DFT results

MoOCl$_{4}$(ads) → MoCl$_{4}$(ads) + O(ads) on Mo(110) at a NH precoverage of 10.7 nm⁻², 1.12 nm² cell by optB88-vdW//rev-vdW-DF2 (remark: the same calculation in rev-vdW-DF2 missed its lab check on clean surfaces' barriers; the layer rearranges into a higher form than its reference, and a lower one may exist) → activation energy (E$_{a}$) relative to the adsorbed reactant state 0.72 eV, saddle-point energy with respect to the gaseous reactant -2.73 eV, transition-state energy relative to that on the clean surface, both referenced to the gas phase 3.14 eV
ligand-to-surface H transfer converting Ti(CH$_{3}$CH(CH$_{2}$)CH$_{3}$)Br$_{3}$* to Ti(CH$_{3}$C(CH$_{2}$)CH$_{3}$)Br$_{3}$* + H* on Al$_{3}$Ti(110) (Al-terminated) by optB88-vdW//rev-vdW-DF2 (remark: the same calculation in rev-vdW-DF2 missed its lab check; further bonds break past the saddle) → activation energy (E$_{a}$) relative to the adsorbed reactant state 0.77 eV
formation of Ru(acac)* and CH$_{3}$C(O)CHC(CH$_{2}$)O* from the adsorbed acetylacetonato complex Ru(CH$_{3}$C(O)CHC(CH$_{2}$)O)(acac) on Ru(0001), acac: acetylacetonate by r2SCAN+rVV10//rev-vdW-DF2 (remark: the same calculation in rev-vdW-DF2 missed its lab check; the barrier may be too low, as DFT didn't follow the whole path; DFT didn't follow the whole path; an earlier saddle may be higher) → activation energy (E$_{a}$) relative to the adsorbed reactant state 1.40 eV
surface reaction NH(ads) → H(ads) + N(ads) on Ir(111) by rev-vdW-DF2 (remark: this method missed its lab check) → activation energy (E$_{a}$) relative to the adsorbed reactant state 1.19 eV
reaction CH2CCH* → CH2C* + CH* on Si/Ti-terminated C54-TiSi2(131) (axes a < b < c) by optB88-vdW//rev-vdW-DF2 (remark: the same calculation in rev-vdW-DF2 missed its lab check; a much lower path may exist) → activation energy (E$_{a}$) relative to the adsorbed reactant state 1.10 eV
Al(C$_{2}$H$_{5}$)$_{3}$Cl* → Al(C$_{2}$H$_{5}$)$_{2}$Cl* + C$_{2}$H$_{5}$* reaction on aluminum-terminated γ-TiAl(110) by optB88-vdW//rev-vdW-DF2 (remark: the same calculation in rev-vdW-DF2 missed its lab check; only an estimate, as no saddle converged) → activation energy (E$_{a}$) relative to the adsorbed reactant state 0.42 eV
H atom transfer from adsorbed CH$_{3}$CCH to the Si-terminated CoSi$_{2}$(111) surface, leaving CH$_{2}$CCH* by r2SCAN+rVV10//rev-vdW-DF2 (remark: the same calculation in rev-vdW-DF2 missed its lab check) → activation energy (E$_{a}$) relative to the adsorbed reactant state 1.52 eV, saddle-point energy with respect to the gaseous reactant -1.17 eV
Rh(CH$_{2}$CHCH$_{2}$)$_{2}$(a) → Rh(CH$_{2}$CHCH$_{2}$)(a) + CH$_{2}$CHCH$_{2}$(a) on the rhodium (211) surface by RPBE//rev-vdW-DF2 → activation energy (E$_{a}$) relative to the adsorbed reactant state 0.02 eV